Calculated properties

We ran HSE06 on Y$_{3}$TaO$_{7}$ (space group Cmcm, #63) (+4.5% shear, axes [001] and [100]) and found that its calculated energy band gap is 5.05 eV.
We ran PET-OMat-S (machine-learned potential) on FeIn$_{4}$ (space group Im-3m, #229) and found that its average volume per atom is 23.3 Å³ per atom.